DFT results

CuZrO3 (P-1) by r²SCAN => volume per atom 13 Å^3/atom
Ga2TiO4Se (Ibam) by r2SCAN+U+rVV10 => ρ_calc 5.17 g cm⁻³, E_compound − E_competing phases 53 meV per atom, density of states at the Fermi level 0.03 per eV per atom
MnVSiO4 (Pnma) by r2SCAN+U => volume per atom 11 Å^3/atom
CoPd2ZrO6 (Pmc21) by r2SCAN+U => E_form -1.6 eV per atom
TlCu3Ti2Se5 (Cmcm) by r²SCAN => G 29 GPa, elastic modulus 75 GPa
MnN (manganese mononitride) (P63/mmc) by r2SCAN+rVV10 => volume per atom 9 Å^3/atom
BiCrO3 (bismuth chromite) (R3c) by r2SCAN+rVV10 => K_0 148 GPa
CuPdO2 (P42/mmc) by r2SCAN+U+rVV10 => magnetization M 0.0 Bohr magnetons per atom
NiFe2Cl6 (C2/m) by r2SCAN+U+rVV10 => E_form -1.2 eV per atom
Mn5Ir3 (P-4m2) by r²SCAN => self-consistent anisotropy field B_a at the r2SCAN level 22.3 T, dimensionless magnetic hardness calculated self-consistently with r²SCAN 5.64, upper bound on the magnetic energy product calculated self-consistently with r²SCAN 24 kJ/m³, magnetic polarization (J = μ_0M) from r2SCAN 0.35 T
Cs2HgMnCl6 (I4/mmm) by HSE06 => calculated direct band gap 2.06 eV, ρ_calc 4.09 g cm⁻³, E_compound − E_competing phases 33 meV per atom
Y2PtP2S (Immm), non-spin-polarized by r2SCAN+rVV10 => volume per atom 21 Å^3/atom
AuGa3O6 (P21/m) by r²SCAN => volume per atom 12 Å^3/atom
eta-W3Mn3C by r²SCAN => magnetization M 0.4 Bohr magnetons per atom
Na2CoN (P-3m1) by r²SCAN => magnetization M 0.0 Bohr magnetons per atom
(100)-oriented Mn3IrB surface (Pm-3m) by r²SCAN => surface energy γ 1.0 J/m2
Ca6BiO8 (Fm-3m) by r²SCAN => E_form -2.8 eV per atom
AlVBO4 (Pnma), start: r²SCAN by DFT (r2SCAN) => r²SCAN bandgap before the G₀W₀ correction 2.79 eV
Hg4PoTe3 (P-43m) by HSE06 with spin-orbit coupling => Δk_W of the Weyl points nearest E_F (HSE06) 0.00 Å⁻¹, log₁₀ of the HSE06 free-electron density n (cm⁻³) at 300 K 18.4
MgB2O4 (magnesium metaborate) (P21/c), (100) surface by r²SCAN => ionization energy 5.5 eV
InHfSbS5 (C2/m) by r2SCAN+rVV10 => E_form -1.0 eV per atom
La4Mn3CuSi4B12 (C222) by r²SCAN => K_0 124 GPa
CaF2 (calcium difluoride) (Pnma) by the RPA on two polymorphs => random-phase approximation (RPA) correction to the energy with respect to the initial structure 0.0 meV per atom, RPA energy relative to the starting structure 0.0 meV per atom
MgBe4Se5 (P21) by r2SCAN+rVV10 => E_form -1.0 eV per atom
W3In (P21/m) by r²SCAN => ρ_calc 14.91 g cm⁻³, E_compound − E_competing phases 31 meV per atom, energy of cohesion 6.54 eV per atom, density of states at the Fermi level 0.41 per eV per atom
calcite-type cobaltous carbonate by r²SCAN => ρ_calc 4.27 g cm⁻³, E_compound − E_competing phases -64 meV per atom, energy of cohesion 5.56 eV per atom; vs measured: density = 4.13 g/cm³ (given as relative density)
Ni2InGaO5 (P1) by r2SCAN+U (remark: the magnetic order is undecided) => highest magnetic moment on any atom 1.71 μ_B, net magnetization 0.00 T, FM stabilisation energy against the most favourable competing order -52.5 meV per magnetic atom
Sr3V5O12 (Ia-3d) by r2SCAN+U => E(lowest non-altermagnetic order) − E(lowest altermagnetic order) -25.4 meV per magnetic atom
Ni6AlSi (P-6m2) by r²SCAN => volume per atom 11 Å^3/atom
As2TeSe2 (R3m) by r2SCAN+D4 => volume per atom 25 Å^3/atom
V4Si (Cmmm) by r²SCAN => magnetization M 0.0 Bohr magnetons per atom
BiNbSb2Te6 (P1) by r2SCAN+rVV10 => volume per atom 32 Å^3/atom